First-principles data

Pt2Ta (space group No. 139) was studied in WC, where its density of states within about 0.4 eV of the Fermi level equals 0.402 states/eV per atom.
Within PBEsol, Ag2RbKO4 (space group No. 38) is found to have a transverse speed of sound in a polycrystal of 1.812 km/s and an elastic Debye temperature of 222.3 K.